Q: What does LDA give for PdPt₅Cu₂ (I4/mmm, #139)?
A: The electronic density of states near the Fermi level (within about 0.2 eV) is 0.874 states/eV per atom.

Q: What does PET-OMat-S (machine-learned potential) give for HgZnTe2 (P-4m2)?
A: The volume is 33.1 A^3/atom.

Q: What does HSE06+D3(BJ) give for PdSiS₄ (P-1, #2)?
A: The computed E_gap is 1.09 eV.

Task: estimate the PBEsol result for KAgTl₂O₂ (Cm, #8) (remark: doubtful).
Answer: average high-frequency dielectric constant 7.996 and zero-frequency electronic refractive index (directional average) 2.828

Task: estimate the PET-MAD-S 1.6 (machine-learned potential) result for FrLuSe₂ (R-3m, #166).
Answer: formation energy -1.84 eV/atom

Task: estimate the HSEsol result for Zr2Nb2CN (P2/m).
Answer: computed E_gap 0.00 eV

Q: What does PBEsol give for CsRbWF6 (P3m1)?
A: The bulk modulus is 24 GPa.

Q: What does r²SCAN give for MgZnHgO₃ (P2/m, #10) (-1% uniaxial strain along [001])?
A: The computed E_gap is 1.33 eV.

Task: estimate the HISS result for Bi₂S₃ (P2₁/c, #14).
Answer: computed E_gap 1.40 eV
Experimentally, Bi2S3 (Pnma) has a band gap of 1.3 eV (direct).

Q: What does HSE06 give for SrNaN (I4mm)?
A: The volume is 17.4 A^3/atom.

Task: estimate the PBEsol0 result for CrSbF₆ (R-3, #148).
Answer: elastic stiffness constant C44 31.25 GPa, largest local spin magnetic moment μ_spin 2.573 Bohr magnetons, ν (Hill average) -0.054, longitudinal sound speed in the polycrystalline material 3.069 km s⁻¹, transverse elastic wave velocity in the polycrystal 2.225 km s⁻¹ and Debye temperature from elastic constants 286.9 K

Q: What does HSE06 give for Sn2GeSeS2 (Cm) (remark: doubtful: it includes the strain energy of another functional's geometry)?
A: The ΔE_mix vs. P3m1 Sn₂GeSe₃ and P3m1 Sn₂GeS₃ is 0.627 meV per atom.